Calculated properties

At the rev-vdW-DF2 level, the band of the Si-O stretch of O bonded to Hf and Si (mixed with the Hf-O stretch of O bonded to Hf and Si; one mode per cell) at the reacting site before the step Hf-O-H* + GaMe3 → Hf-O-GaMe2* + CH4 (earlier: HfCl4 binds at O-H and loses Cl as HCl, then H2O replaces the grafted group's Cl with OH, releasing HCl (three times)) on low-cristobalite SiO2(101) (single-silanol coverage: 4.9 nm⁻²) (1.6 nm² supercell) shows a bond length averaged over the stretching bonds of 1.621 angstrom.